Simulation summary

| Formula | Symmetry | System | Functional | E_strain [meV per atom] | Mean in-plane stress (negative in compression) [GPa] |
|---|---|---|---|---|---|
| rhombohedral GeSiSn₂ | R3m | -1.5% biaxial strain in the (0001) plane | GGA-PBEsol | 5.656 | -2.079 |
| monoclinic CdPb₃Se₄ | C2/m | -2.25% biaxial strain in the (010) plane, other dimensions held | r²SCAN | 11.46 | -3.107 |